GW (G0W0@PBE) run on hexagonal Na2CO3, (0001) biaxial strain, ε = -1.5% finished: computed minimum direct band gap = 5.923 eV